{"compound": "aqueous [Ce(OH)4(H2O)2]", "system": "distorted octahedral, singlet", "method": "B3LYP-D4/C-PCM with no outer waters", "cerium–hydroxide bond length [Å]": 2.182, "minimum Ce–O(H2O) bond distance [Å]": 2.611, "greatest cerium–oxygen bond length to an aqua ligand [Å]": 2.617}